## Si-I, substitutional Ag impurity, charge -1, spin 1, about C3v symmetry, nucleus: Si with 3 Si at 2.32 to 2.35 Å and 1 Ag at 2.46 Å, 2.46 Å from the atom with the most spin, mean of 3 alike
DD-PBE0 on HSE06 geometries results
remark: the ground state is unsure; the isotropic part lacks core polarization
isotropic hyperfine interaction with the ²⁹Si nucleus: -67.5 MHz
silicon-29 dipolar hyperfine coupling constant (A∥ − A_iso)/2: -15.8 MHz